Relaxed structures from a DFT study of interstitial O near the interface of orthorhombic Hf0.5Zr0.5O2(100) on amorphous SiO2

They can include metastable forms and reference structures, such as a clean host or a free molecule. Learned potentials proposed many of the starting structures, and made any amorphous part.

A periodic cell (Hf25O175Si37Zr25), relaxed in r2SCAN:
262
Lattice="11.3069 0 0 0.0483 11.343 0 0 0 25.8547" pbc="T T T"
O 9.691 8.004 0.004
O 11.149 10.291 0.009
O 6.872 1.046 0.146
O 2.881 5.99 0.17
O 4.942 7.637 0.236
O 9.373 1.938 0.254
O 0.347 6.789 0.334
O 7.258 8.85 0.272
O 2.402 10.905 0.339
O 4.846 4.062 0.404
Zr 2.434 1.818 0.832
Zr 9.123 4.139 0.944
O 4.504 1.15 0.991
Hf 1.096 4.974 0.968
Hf 3.552 9.307 1.071
Zr 11.302 8.628 1.179
Hf 5.952 2.763 1.335
Zr 4.659 5.806 1.3
Zr 6.811 10.715 1.283
Hf 10.465 0.625 1.441
Hf 8.243 7.408 1.402
O 10.907 3.708 1.836
O 6.611 6.193 1.837
O 8.781 10.761 1.762
O 1.863 8.464 1.897
O 4.089 1.899 2.192
O 0.95 1.098 2.438
O 7.713 3.309 2.42
O 2.001 3.449 2.438
O 5.356 10.084 2.481
O 8.908 5.621 2.585
O 9.935 7.937 2.555
O 3.221 5.6 2.671
O 4.166 7.934 2.667
O 11.045 10.248 2.68
O 6.423 1.064 2.758
O 0.716 6.133 2.945
O 5.317 4.098 2.984
O 7.511 8.636 2.994
O 3.038 10.763 3.015
O 9.793 1.621 3.112
Zr 0.285 2.862 3.608
Zr 7.074 5.12 3.644
Zr 2.436 7.338 3.631
Zr 9.276 9.7 3.724
Zr 4.622 0.463 3.76
Hf 7.955 1.809 4.02
Hf 3.442 4.091 4.023
Hf 10.32 6.303 4.018
Hf 5.673 8.57 3.98
Hf 1.272 10.899 3.972
O 3.543 2.011 4.535
O 10.348 4.245 4.52
O 5.839 6.529 4.474
O 1.265 8.818 4.506
O 8.074 11.095 4.519
O 0.533 1.285 5.031
O 7.301 3.546 5.055
O 2.768 5.811 5.13
O 9.59 8.094 5.061
O 5.084 10.301 5.098
O 1.692 3.562 5.237
O 8.485 5.827 5.231
O 3.952 8.074 5.277
O 10.72 10.395 5.269
O 6.183 1.274 5.365
O 4.705 4.26 5.722
O 0.207 6.532 5.721
O 6.989 8.807 5.691
O 2.525 11.094 5.699
O 9.175 2.009 5.756
Zr 2.324 1.815 6.306
Zr 9.119 4.079 6.301
Zr 4.588 6.344 6.299
Zr 0.086 8.641 6.273
Zr 6.879 10.875 6.33
Hf 10.386 0.639 6.616
Hf 8.144 7.42 6.602
Hf 3.658 9.672 6.644
Hf 5.864 2.879 6.677
Hf 1.374 5.138 6.664
O 6.447 6.235 7.117
O 1.936 8.556 7.139
O 4.152 1.743 7.222
O 10.962 3.971 7.167
O 8.707 10.836 7.179
O 0.839 1.127 7.611
O 7.632 3.433 7.727
O 3.156 5.656 7.707
O 9.908 7.956 7.654
O 5.417 10.232 7.698
O 11.053 10.219 7.832
O 8.797 5.687 7.855
O 4.29 7.979 7.883
O 6.547 1.154 8.002
O 2.004 3.394 7.951
O 7.528 8.572 8.339
O 9.776 1.757 8.43
O 5.248 3.96 8.433
O 0.762 6.259 8.356
O 3.072 10.818 8.388
Zr 6.954 5.227 8.926
Zr 2.513 7.434 8.898
Zr 9.235 9.742 8.903
Zr 4.762 0.644 8.993
Zr 0.185 2.894 8.967
Hf 10.222 6.431 9.194
Hf 1.225 10.834 9.159
Hf 5.713 8.712 9.312
Hf 7.946 1.936 9.367
Hf 3.433 4.045 9.364
O 5.706 6.616 9.695
O 1.213 8.772 9.657
O 10.313 4.364 9.831
O 3.538 1.976 10.01
O 8.297 11.283 9.984
O 0.635 1.221 10.126
O 9.616 8.164 10.249
O 2.734 5.83 10.275
O 5.149 10.465 10.296
O 7.307 3.711 10.428
O 8.419 5.99 10.416
O 10.724 10.39 10.377
O 1.606 3.553 10.643
O 3.898 8.211 10.557
O 6.196 1.462 10.651
O 11.322 6.558 11.032
O 7.035 8.962 10.957
O 4.668 4.307 11.066
O 2.26 10.843 11.135
O 9.173 2.217 11.161
Zr 2.184 1.56 11.536
Zr 9.048 4.293 11.513
Zr 4.463 6.414 11.468
Zr 0.155 8.68 11.467
Hf 10.008 0.424 11.683
Zr 6.757 10.97 11.709
Hf 1.241 5.276 11.871
Hf 8.252 7.573 11.852
Hf 5.911 3.055 12.13
O 6.397 6.399 12.17
O 1.853 8.239 12.301
Hf 3.377 9.527 12.319
O 10.872 4.005 12.529
O 0.275 1.492 12.633
O 8.484 11.123 12.616
O 3.016 5.817 12.858
O 9.902 8.202 12.899
O 3.485 0.982 12.978
O 8.788 5.825 13.014
O 10.994 10.347 12.961
O 5.191 10.392 13.124
O 6.099 1.28 13.164
O 7.452 3.827 13.248
O 4.626 7.766 13.197
O 1.897 3.286 13.283
Si 0.282 2.884 13.431
O 7.305 8.312 13.546
O 4.533 3.423 13.593
Si 6.118 7.266 13.585
Si 4.807 0.51 13.807
O 0.801 5.866 13.793
Si 10.344 9.3 14.034
Si 7.814 5.173 14.163
O 2.714 9.876 14.181
Si 2.28 6.131 14.345
Si 3.162 3.514 14.403
O 6.491 6.047 14.632
O 0.313 8.728 14.83
O 11.036 2.701 14.887
O 9.208 9.624 15.14
O 2.886 4.889 15.198
O 2.546 7.453 15.209
Si 1.885 8.939 15.186
O 4.764 0.676 15.431
O 2.845 2.342 15.483
O 8.689 4.987 15.503
O 0.347 0.287 15.969
Si 11.047 1.76 16.202
Si 4.091 1.835 16.378
O 9.509 7.363 16.443
O 5.026 3.172 16.529
O 9.489 1.566 16.587
Si 9.206 8.952 16.632
Si 9.405 5.778 16.735
O 1.795 9.557 16.701
O 10.796 5.008 17.056
Si 0.548 10.49 17.14
O 0.521 2.617 17.331
O 7.473 3.092 17.28
O 7.78 9.155 17.43
O 10.453 9.678 17.397
Si 6.021 3.61 17.728
Si 8.658 2.169 17.831
O 3.677 1.398 17.887
Si 11.052 3.801 18.123
O 6.087 5.187 18.118
O 8.631 5.593 18.127
O 0.86 11.323 18.493
O 8.008 0.945 18.648
O 9.691 3.088 18.689
Si 7.05 8.928 18.895
O 5.552 2.792 19.039
Si 7.318 5.825 19.001
O 5.435 9.08 19.182
Si 4.255 1.878 19.344
O 7.281 7.394 19.304
O 0.614 4.322 19.351
O 1.183 6.923 19.669
O 7.758 9.97 19.908
Si 8.397 0.084 19.955
Si 0.27 10.962 19.953
O 10.024 11.283 20.035
O 0.493 9.387 20.097
O 4.748 0.589 20.157
O 3.268 2.696 20.354
O 7.44 5.06 20.412
Si 1.12 5.454 20.352
O 3.042 8.721 20.367
Si 1.503 8.245 20.558
Si 4.644 8.81 20.599
O 2.62 5.155 20.839
O 0.935 0.466 21.104
O 7.931 0.911 21.236
O 5.042 4.4 21.202
Si 3.524 3.953 21.382
O 5.164 7.47 21.353
Si 4.657 0.194 21.73
Si 6.549 4.632 21.688
O 0.186 5.516 21.679
O 4.979 9.956 21.701
O 1.079 7.938 22.096
O 3.208 0.499 22.311
O 7.157 3.264 22.263
Si 7.212 1.669 22.431
Si 1.632 0.703 22.522
O 5.735 1.03 22.603
O 6.491 5.792 22.821
Si 0.461 6.623 22.837
Si 5.454 7.039 22.892
O 3.268 3.728 22.971
O 1.264 2.192 23.061
O 1.187 10.96 23.635
O 8.136 1.442 23.747
O 4.087 6.68 23.661
O 10.41 6.789 23.688
O 6.164 8.231 23.756
O 1.616 6.208 23.872
Si 2.384 2.891 24.044
Si 2.83 6.936 24.682
O 3.156 1.699 24.783
O 2.655 8.465 25.182
Si 1.102 11.109 25.225
Si 8 1.929 25.255
Si 10.203 6.457 25.277
Si 5.879 8.668 25.27
O 1.848 3.589 25.462
O 10.697 4.809 25.522
O 7.448 3.413 25.634
O 5.199 10.092 25.654
O 0.584 1.241 25.77
O 8.65 5.914 25.813

A periodic cell (Hf25O175Si37Zr25, charge -2), relaxed in r2SCAN:
262
Lattice="11.3069 0 0 0.0483 11.343 0 0 0 25.8547" pbc="T T T"
O 6.595 1.304 0.13
O 2.925 6.045 0.105
O 4.96 7.736 0.226
O 9.235 1.876 0.28
O 5.046 4.318 0.317
O 7.296 8.916 0.32
O 2.171 10.813 0.253
O 0.388 6.782 0.355
Zr 9.148 4.167 0.904
Zr 2.551 1.586 0.968
Hf 1.194 4.952 1.023
Hf 3.58 9.476 1.031
Zr 0.038 8.675 1.136
Zr 6.684 10.862 1.169
O 4.133 0.24 1.336
Zr 4.659 5.964 1.325
Hf 5.878 2.959 1.387
Hf 8.292 7.458 1.389
Hf 10.395 0.65 1.459
O 10.875 3.672 1.818
O 6.654 6.298 1.832
O 1.906 8.449 1.815
O 8.647 10.82 1.765
O 4.076 2.423 2.221
O 7.667 3.381 2.399
O 5.481 9.93 2.449
O 0.937 1.026 2.482
O 1.841 3.398 2.518
O 3.061 5.492 2.507
O 9.992 7.966 2.524
O 8.951 5.649 2.569
O 6.385 1.1 2.701
O 4.193 7.822 2.671
O 10.97 10.259 2.651
O 5.339 4.364 2.98
O 0.689 6.14 2.952
O 9.737 1.636 3.13
O 7.587 8.497 3.118
O 2.935 10.488 3.141
Zr 4.473 0.454 3.411
Zr 0.2 2.853 3.633
Zr 7.125 5.222 3.617
Zr 2.411 7.314 3.567
Zr 9.207 9.704 3.696
Hf 3.446 3.887 3.805
Hf 7.88 1.84 4.005
Hf 10.318 6.354 4.006
Hf 5.669 8.583 3.994
Hf 1.18 10.859 4.007
O 3.404 1.819 4.519
O 10.328 4.28 4.528
O 5.866 6.56 4.533
O 1.151 8.73 4.463
O 8.044 11.125 4.517
O 7.293 3.614 5.03
O 5.03 10.4 5.015
O 0.456 1.287 5.062
O 2.757 5.813 5.058
O 9.563 8.114 5.068
O 1.7 3.534 5.237
O 8.484 5.866 5.234
O 3.938 8.092 5.264
O 10.677 10.391 5.264
O 6.217 1.361 5.362
O 4.634 4.194 5.655
O 0.163 6.515 5.749
O 6.939 8.856 5.723
O 9.136 2.037 5.753
O 2.344 11.017 5.788
Zr 4.543 6.3 6.206
Zr 2.29 1.784 6.289
Zr 9.097 4.102 6.28
Zr 0.059 8.631 6.257
Zr 6.812 10.938 6.271
Hf 10.337 0.649 6.597
Hf 5.834 2.912 6.645
Hf 1.38 5.119 6.594
Hf 8.099 7.443 6.579
Hf 3.641 9.684 6.585
O 6.404 6.226 7.115
O 1.915 8.537 7.118
O 4.13 1.745 7.205
O 10.945 3.966 7.158
O 8.649 10.85 7.178
O 0.783 1.14 7.627
O 9.866 7.971 7.647
O 7.604 3.454 7.726
O 3.13 5.652 7.677
O 5.384 10.252 7.668
O 8.771 5.703 7.846
O 11.018 10.223 7.822
O 4.261 7.995 7.875
O 6.512 1.171 8.008
O 1.983 3.392 7.954
O 0.743 6.259 8.346
O 9.737 1.77 8.437
O 5.216 3.98 8.431
O 7.496 8.562 8.358
O 3.047 10.832 8.393
Zr 2.483 7.438 8.849
Zr 0.159 2.904 8.94
Zr 6.925 5.248 8.897
Zr 9.195 9.758 8.873
Zr 4.722 0.655 8.961
Hf 1.192 10.854 9.127
Hf 10.205 6.445 9.162
Hf 7.907 1.957 9.345
Hf 3.402 4.064 9.338
Hf 5.673 8.726 9.28
O 1.201 8.788 9.647
O 5.675 6.631 9.701
O 10.287 4.38 9.82
O 3.514 1.99 10.007
O 8.274 11.302 9.994
O 0.615 1.232 10.127
O 9.597 8.179 10.24
O 2.72 5.845 10.264
O 5.143 10.481 10.273
O 7.278 3.729 10.426
O 8.394 6.008 10.404
O 10.696 10.407 10.358
O 1.58 3.571 10.646
O 3.876 8.23 10.577
O 6.173 1.48 10.662
O 11.304 6.575 11.018
O 7.005 8.974 10.965
O 4.638 4.312 11.074
O 2.245 10.855 11.141
O 9.148 2.239 11.158
Zr 0.13 8.698 11.431
Zr 2.164 1.576 11.517
Zr 9.031 4.31 11.486
Zr 4.451 6.425 11.456
Hf 9.974 0.443 11.658
Zr 6.734 10.984 11.69
Hf 1.224 5.298 11.85
Hf 8.231 7.588 11.828
Hf 5.894 3.067 12.112
O 6.386 6.396 12.172
O 1.811 8.258 12.317
Hf 3.344 9.526 12.298
O 10.857 4.03 12.518
O 0.248 1.511 12.627
O 8.461 11.143 12.616
O 2.989 5.843 12.851
O 9.888 8.212 12.886
O 10.974 10.366 12.944
O 3.452 1.026 12.993
O 8.78 5.838 13.004
O 5.147 10.409 13.104
O 6.068 1.293 13.175
O 7.442 3.83 13.244
O 4.615 7.759 13.214
O 1.886 3.303 13.29
Si 0.269 2.907 13.41
O 7.294 8.314 13.548
O 4.535 3.457 13.612
Si 6.111 7.264 13.582
Si 4.771 0.521 13.798
O 0.777 5.883 13.791
Si 10.33 9.316 14.007
Si 7.813 5.174 14.145
O 2.701 9.891 14.191
Si 2.254 6.157 14.335
Si 3.155 3.542 14.398
O 6.502 6.051 14.639
O 0.287 8.767 14.843
O 11.026 2.732 14.873
O 9.19 9.623 15.12
O 2.872 4.919 15.193
O 2.504 7.472 15.224
Si 1.862 8.968 15.193
O 4.72 0.656 15.435
O 2.858 2.389 15.508
O 8.703 4.967 15.483
O 0.357 0.312 15.941
Si 11.09 1.797 16.184
Si 4.078 1.819 16.394
O 9.497 7.352 16.454
O 9.549 1.597 16.626
O 5.092 3.09 16.592
Si 9.198 8.948 16.603
Si 9.414 5.758 16.714
O 1.763 9.593 16.719
O 10.827 5.035 17.053
Si 0.506 10.529 17.133
O 0.595 2.665 17.284
O 7.528 2.99 17.441
O 7.769 9.153 17.393
O 10.424 9.694 17.386
Si 6.054 3.479 17.829
O 3.617 1.396 17.903
Si 8.785 2.138 17.934
Si 11.147 3.835 18.112
O 8.631 5.509 18.089
O 6.091 5.058 18.212
O 0.664 0.096 18.467
O 9.823 3.099 18.74
O 8.272 0.869 18.771
Si 7.109 8.878 18.875
Si 7.35 5.752 19.004
O 5.569 2.61 19.104
O 7.315 7.331 19.217
O 5.516 9.063 19.221
O 0.754 4.362 19.308
Si 4.201 1.789 19.388
O 1.377 6.918 19.688
O 7.894 9.85 19.895
O 0.827 9.46 19.969
Si 0.383 10.993 19.988
Si 8.578 11.295 20.071
O 4.544 0.432 20.168
O 10.135 11.095 20.327
O 3.309 2.651 20.447
O 7.53 5.052 20.438
Si 1.233 5.453 20.373
O 3.218 8.633 20.536
Si 1.651 8.246 20.584
Si 4.818 8.761 20.681
O 2.684 5.093 20.954
O 1.081 0.569 21.068
O 5.132 4.348 21.183
O 7.918 0.72 21.323
O 5.408 7.427 21.38
Si 3.624 3.905 21.474
O 0.225 5.555 21.635
Si 6.636 4.568 21.695
Si 4.637 0.11 21.765
O 5.179 9.924 21.756
O 1.012 8.007 22.051
O 7.278 3.18 22.179
Si 7.2 1.599 22.437
O 3.216 0.243 22.471
O 5.661 1.112 22.511
Si 1.676 0.693 22.564
Si 0.489 6.656 22.817
O 6.573 5.674 22.87
Si 5.596 6.971 22.937
O 3.48 3.676 23.073
O 1.497 2.183 23.16
O 4.174 6.705 23.622
O 0.978 11.026 23.596
O 10.454 6.777 23.683
O 8.018 1.352 23.806
O 1.703 6.269 23.777
O 6.357 8.12 23.8
Si 2.594 2.874 24.196
Si 2.896 6.995 24.637
O 3.39 1.707 24.973
O 2.717 8.529 25.078
Si 0.882 11.178 25.195
Si 7.88 2.006 25.264
Si 10.271 6.458 25.29
Si 5.97 8.677 25.257
O 1.979 3.597 25.532
O 7.542 3.552 25.509
O 10.742 4.807 25.511
O 5.296 10.128 25.462
O 0.542 1.313 25.802
O 8.707 5.962 25.815
O 9.759 8.029 25.817
O 10.936 10.372 25.838

A periodic cell (Hf25O175Si37Zr25, charge +2, net moment 2 μB), relaxed in r2SCAN:
262
Lattice="11.3069 0 0 0.0483 11.343 0 0 0 25.8547" pbc="T T T"
O 9.734 7.974 0.018
O 11.202 10.241 0.05
O 6.82 1.03 0.197
O 5.249 4.4 0.23
O 2.989 5.95 0.176
O 4.977 7.706 0.237
O 7.302 8.842 0.22
O 9.368 1.868 0.287
O 0.401 6.77 0.338
O 2.443 10.895 0.357
Zr 9.153 4.117 0.938
Zr 2.386 1.801 0.964
Hf 1.135 4.963 0.972
Hf 3.563 9.316 1.014
Zr 11.325 8.586 1.218
Zr 6.858 10.64 1.293
Hf 10.479 0.584 1.44
Hf 5.984 2.698 1.364
Hf 8.262 7.399 1.378
Zr 4.629 6.08 1.473
O 4.253 1.665 1.758
O 10.946 3.708 1.85
O 6.62 6.211 1.842
O 8.817 10.733 1.762
O 1.906 8.459 1.905
O 7.7 3.316 2.435
O 5.306 10.089 2.419
O 0.933 1.087 2.468
O 2.038 3.395 2.454
O 8.9 5.609 2.586
O 4.196 7.861 2.641
O 9.904 7.936 2.571
O 6.47 1.065 2.735
O 3.119 5.597 2.664
O 11.056 10.222 2.706
O 5.239 4.099 2.877
O 7.474 8.709 2.934
O 0.688 6.177 2.961
O 3.01 10.768 3.03
O 9.796 1.618 3.116
Zr 4.591 0.52 3.628
Zr 0.258 2.856 3.633
Zr 7.076 5.112 3.64
Zr 2.391 7.348 3.66
Zr 9.278 9.707 3.729
Hf 7.968 1.814 4.032
Hf 3.425 4.079 4.014
Hf 10.294 6.313 4.028
Hf 5.672 8.615 3.984
Hf 1.258 10.898 4.002
O 5.816 6.535 4.433
O 3.511 2.002 4.468
O 10.335 4.249 4.527
O 1.241 8.816 4.518
O 8.071 11.102 4.521
O 7.293 3.56 5.048
O 0.512 1.288 5.051
O 2.76 5.817 5.129
O 9.564 8.1 5.07
O 5.065 10.358 5.055
O 1.684 3.561 5.238
O 8.46 5.835 5.222
O 6.185 1.305 5.343
O 3.94 8.098 5.252
O 10.706 10.395 5.287
O 4.704 4.258 5.686
O 0.192 6.538 5.725
O 6.955 8.812 5.674
O 2.484 11.093 5.728
O 9.169 2.02 5.767
Zr 2.314 1.81 6.305
Zr 9.11 4.092 6.308
Zr 4.578 6.352 6.278
Zr 0.065 8.643 6.293
Zr 6.851 10.91 6.304
Hf 10.37 0.643 6.629
Hf 8.126 7.428 6.6
Hf 3.655 9.69 6.634
Hf 5.861 2.889 6.668
Hf 1.364 5.139 6.66
O 6.435 6.232 7.099
O 1.923 8.581 7.147
O 4.143 1.75 7.214
O 10.95 3.983 7.178
O 8.68 10.842 7.178
O 0.834 1.134 7.622
O 7.627 3.441 7.722
O 3.15 5.662 7.687
O 9.889 7.962 7.659
O 5.418 10.242 7.715
O 1.994 3.402 7.948
O 8.793 5.697 7.854
O 4.28 7.987 7.866
O 11.032 10.222 7.85
O 6.527 1.167 7.988
O 0.756 6.283 8.344
O 7.51 8.563 8.333
O 9.769 1.765 8.436
O 5.244 3.977 8.416
O 3.071 10.832 8.379
Zr 6.948 5.234 8.918
Zr 2.499 7.431 8.878
Zr 9.203 9.75 8.896
Zr 4.749 0.648 8.993
Zr 0.181 2.905 8.97
Hf 1.222 10.857 9.149
Hf 10.222 6.441 9.201
Hf 5.703 8.715 9.304
Hf 7.934 1.939 9.355
Hf 3.434 4.051 9.35
O 5.702 6.641 9.681
O 1.236 8.79 9.704
O 10.355 4.398 9.865
O 3.539 1.983 10.002
O 8.258 11.279 9.972
O 0.61 1.234 10.142
O 2.737 5.826 10.252
O 9.625 8.175 10.253
O 7.308 3.713 10.412
O 8.427 5.99 10.408
O 10.706 10.404 10.382
O 5.047 10.455 10.383
O 3.869 8.211 10.545
O 6.19 1.454 10.635
O 1.616 3.542 10.639
O 7.023 8.98 10.936
O 0.091 6.627 11.035
O 4.679 4.313 11.051
O 2.259 10.885 11.069
O 9.164 2.215 11.152
Zr 2.181 1.58 11.533
Zr 9.037 4.292 11.523
Zr 4.467 6.403 11.463
Zr 0.113 8.736 11.459
Hf 10.034 0.453 11.697
Zr 6.798 10.985 11.708
Hf 8.235 7.569 11.842
Hf 1.22 5.247 11.854
Hf 5.918 3.055 12.115
Hf 3.554 9.65 12.115
O 6.404 6.383 12.154
O 1.941 8.402 12.371
O 10.866 3.985 12.535
O 8.509 11.132 12.621
O 0.282 1.482 12.655
O 2.99 5.828 12.814
O 3.504 0.867 12.933
O 9.883 8.21 12.872
O 8.792 5.825 13.006
O 10.998 10.327 12.967
O 6.119 1.277 13.147
O 7.455 3.829 13.231
O 4.64 7.768 13.153
O 5.243 10.372 13.164
O 1.897 3.26 13.283
Si 0.277 2.876 13.458
O 7.306 8.306 13.525
O 4.511 3.366 13.553
Si 6.12 7.258 13.573
Si 4.842 0.508 13.808
O 0.801 5.851 13.776
Si 10.319 9.282 14.037
O 2.576 9.792 13.964
Si 7.823 5.169 14.167
Si 2.285 6.103 14.322
Si 3.164 3.481 14.403
O 6.494 6.041 14.618
O 0.283 8.643 14.795
O 11.029 2.694 14.91
Si 1.847 8.874 15.112
O 2.912 4.874 15.166
O 2.57 7.432 15.165
O 9.211 9.609 15.156
O 4.762 0.664 15.423
O 2.848 2.316 15.478
O 8.704 4.972 15.493
O 0.355 0.288 15.978
Si 11.039 1.752 16.23
Si 4.093 1.821 16.39
O 9.538 7.336 16.432
O 5.028 3.156 16.528
O 9.486 1.548 16.619
O 1.858 9.586 16.571
Si 9.419 5.754 16.739
Si 9.252 8.923 16.651
O 10.806 4.982 17.065
Si 0.609 10.475 17.121
O 7.472 3.078 17.296
O 0.525 2.593 17.357
O 10.538 9.628 17.373
O 7.843 9.133 17.464
Si 6.018 3.594 17.742
O 3.67 1.375 17.887
Si 8.656 2.162 17.864
Si 11.063 3.786 18.148
O 6.083 5.171 18.133
O 8.626 5.574 18.115
O 0.984 11.228 18.499
O 8 0.949 18.694
O 9.697 3.086 18.711
Si 7.107 8.904 18.927
O 5.537 2.767 19.042
Si 7.326 5.8 19.01
O 5.49 9.068 19.191
O 7.317 7.367 19.335
Si 4.25 1.841 19.351
O 0.648 4.303 19.361
O 1.25 6.889 19.692
O 7.826 9.946 19.933
O 10.095 11.291 19.936
Si 8.46 0.063 19.963
Si 0.332 10.917 19.951
O 4.736 0.538 20.147
O 0.508 9.341 20.155
O 3.272 2.642 20.384
O 7.451 5.008 20.406
Si 1.171 5.419 20.371
O 3.08 8.723 20.36
Si 1.555 8.215 20.58
Si 4.684 8.789 20.594
O 2.66 5.102 20.884
O 0.977 0.42 21.124
O 8.053 0.859 21.286
O 5.08 4.302 21.265
O 5.183 7.432 21.339
Si 3.551 3.886 21.421
Si 4.691 0.157 21.724
Si 6.595 4.575 21.701
O 0.228 5.484 21.694
O 5.025 9.921 21.71
O 1.178 7.887 22.13
O 7.246 3.226 22.289
O 3.261 0.457 22.366
Si 7.272 1.626 22.434
Si 1.677 0.631 22.544
O 5.78 1.015 22.56
O 6.535 5.759 22.817
Si 0.52 6.583 22.85
Si 5.495 7.002 22.868
O 3.288 3.648 23.012
O 1.321 2.092 23.163
O 4.14 6.641 23.663
O 10.466 6.77 23.699
O 6.189 8.214 23.727
O 1.236 10.88 23.658
O 8.128 1.352 23.792
O 1.656 6.142 23.908
Si 2.446 2.814 24.113
Si 2.883 6.888 24.668
O 3.227 1.662 24.939
O 2.694 8.419 25.179
Si 5.916 8.704 25.217
Si 1.132 11.076 25.238
Si 7.997 1.866 25.282
O 4.971 3.344 25.332
Si 10.247 6.435 25.276
O 1.9 3.559 25.519
O 10.734 4.789 25.538
O 7.516 3.371 25.647
O 5.248 10.128 25.624
O 0.587 1.196 25.781
O 8.685 5.893 25.817
